A Ga atom (bonded to 4 O at 1.83 to 1.93 Å) in amorphous indium-gallium oxide (2:1 In:Ga) (pristine structure from quench run 4) was studied in LAK on r²SCAN geometries (remark: such values missed their lab check; a learned potential made the glass), where its ⁷¹Ga C_Q equals 23.2 MHz.

Within HSE06 on r²SCAN geometries, a Zn atom (bonded to 4 O; 2.76 Å from the defect) at interstitial H (charge -1; as a hydroxyl; nearest metals Ga at 2.3 Å, Zn at 2.4 Å, Ga at 2.6 Å, Ga at 2.7 Å and Zn at 2.8 Å) in amorphous Ga-Zn oxide (Ga:Zn = 1:2) (remark: such values missed their lab check; a learned potential made the glass; it may ionize in a larger cell; metals trap two of the electrons, and in HSE06 such forms are almost never as stable as charge +1) is found to have a ⁶⁷Zn C_Q of -7.2 MHz.

Within rev-vdW-DF2, solid B3S3Br3 (SMILES BrB1SB(Br)SB(Br)S1) (molecular solid, P21/c, 4 f.u. per primitive cell) is found to have a D<sub>calc</sub> of 2.764 g/cm3, a unique-axis cell parameter of 3.999 Å and a lowest optic mode frequency at the Brillouin-zone centre of 15 cm^-1.

Within r2SCAN meta-GGA, an O atom (bonded to 3 Ga; 2.39 Å from the defect) at an O vacancy holding two H (charge 0; as two H on metals; the missing O was bonded to 2 Ga and 1 Zn; nearest metals Ga at 1.7 Å, Ga at 1.9 Å, Zn at 2.0 Å, Ga at 3.0 Å and Ga at 3.2 Å) in amorphous gallium-zinc oxide (5:1 Ga:Zn) (remark: not checked against measurements; a learned potential made the glass; with the core hole its sign may differ) is found to have an initial-state O 1s core-level binding energy shift relative to the O average in the defect-free film of 0.19 eV and an O 1s binding energy shift without final-state effects, relative to the same atom in the absence of the defect of -0.47 eV.